Task: estimate the r²SCAN+U shifted to the HSE06 gap result for Mn12O7F17 in #1.
Answer: calculated absorption onset relative to the band gap 0.14 eV, photon energy hν at the 10 per micron onset of direct absorption 1.76 eV and ideal solar cell efficiency for a 0.5 μm thick absorber with direct absorption only 26.3 %

Task: estimate the r²SCAN shifted to the HSE06 gap result for Pb2PtO6 in #58.
Answer: calculated absorption onset relative to the band gap 0.21 eV, photon energy hν at the 10 per micron onset of direct absorption 2.46 eV, direct optical absorption coefficient α at λ = 589 nm 5.4 per μm and ideal solar cell efficiency for a 0.5 μm thick absorber with direct absorption only 24.5 %